Calculated properties

## Cu5Ni2Pt7W2 in I-42m
optB88-vdW results
DOS within ~0.4 eV of EF: 0.739 states/eV per atom

## Al4FeLa in Pmma
r²SCAN results
lattice constant a: 7.678 angstrom
b: 4.064 angstrom
c lattice constant: 7.008 angstrom
volumetric mass density: 4.597 g/cc
avg. NN distance rNN: 2.551 angstrom

## Co3CrS4 in P-43m
r²SCAN results
calculated band gap: 0.00 eV

## nickel diselenide in C2/m, +3.6% biaxial strain in (001), no Poisson relaxation
GGA-PBEsol results
DOS within ~0.2 eV of EF: 0.560 states/eV per atom
strain energy per atom: 30.24 meV atom⁻¹
average of the two in-plane principal stresses (tension taken as positive): 7.102 GPa

## Cl4I2K2Te in I4/mmm
LAK results
enthalpy of formation: -1.30 eV/atom

## C6H2B2F2Se4 in P-1
r2SCAN+D3(BJ) results
remark: doubtful
electron effective mass: 1.17 m_0

## NaF5 in I41/amd, at 5 GPa
evGW0@PBEsol results
lowest photon energy hν with α ≥ 10 μm⁻¹: 1.986 eV
power reflection coefficient at 589 nm: 59.76 %
refractive index n (λ = 589 nm): 7.303
589 nm extinction coefficient: 1.911
refractive index n (λ = 193 nm): 0.293
193 nm extinction coefficient: 0.479

## FeNi2Pd3 in Cmmm
r²SCAN results
DOS within ~0.2 eV of EF: 0.753 states/eV per atom
spin polarization P close to the Fermi level: -63.48 %
G_Hill: 78.88 GPa
VRH Young's modulus: 208.0 GPa
maximum atom-resolved spin moment: 3.470 μ_B
Poisson's ratio from the Hill-averaged bulk and shear moduli: 0.318

## ClHSTi in R3m, +0.8% isotropic strain within the (0001) plane
B1WC results
calculated direct gap Eg,dir: 2.377 eV

## AsGa2Te in P6_3/mmc
r²SCAN results
remark: doubtful
DOS within ~0.2 eV of EF: 0.358 states/eV per atom

## Cd4Hg2SeTe5 in Cm
LAK results
remark: doubtful: it includes the strain energy of another functional's geometry
enthalpy of formation: -0.42 eV/atom

## B4Fe2Mn in Immm
r2SCAN+rVV10 results
DOS within ~0.2 eV of EF: 0.466 states/eV per atom
spin polarization P close to the Fermi level: -47.41 %
maximum atom-resolved spin moment: 2.192 μ_B

## CoPt3 in Pm-3m, uniaxially strained by +1% along [001]
WC results
DOS within ~0.2 eV of EF: 1.386 states/eV per atom
mean magnitude of the group velocity on the Fermi surface: 3.311 10⁵ m/s
spin polarization P close to the Fermi level: -39.74 %
maximum atom-resolved spin moment: 1.879 μ_B
E_MAE (easy axis > 0): 0.046 meV atom⁻¹
uniaxial magnetocrystalline anisotropy constant Ku (positive for easy axis): 0.524 MJ/m³
experimental value: Co0.25Pt0.75 (alloy, disordered fcc, Fm-3m): magnetic anisotropy constant = 0.25 MJ/m³ (perpendicular anisotropy energy, (111)-textured 200 Å-class film grown at 200 °C on Pt underlayer); unstrained CoPt3 (Cu3Au type, Pm-3m): ordered moment = 1.64 μB (for Co, atomically ordered)

## Mo3S8Zr in Imm2, +2% biaxial strain in (010), no Poisson relaxation
DFT-LDA results
remark: doubtful: the average over energy may be far from the value at the Fermi level itself, and can even change the other way
DOS within ~0.4 eV of EF: 0.328 states/eV per atom

## Mg3Pb2S4Se2Zn in P1, +1.5% biaxial strain in (001), no Poisson relaxation
GGA-PBEsol results
electron effective mass: 0.59 m_0

## Cu9In4 in P-43m, at a pressure of 5 GPa
HSE results
DOS within ~0.4 eV of EF: 0.131 states/eV per atom